Computed values

KLiO [Cmce] was studied in r2SCAN+U, where its quadrupole coupling of ⁷Li equals 0.610 MHz.
Within r2SCAN+U, Li2CoO2F [Cm] is found to have a quadrupole coupling of ⁷Li of 0.161 MHz.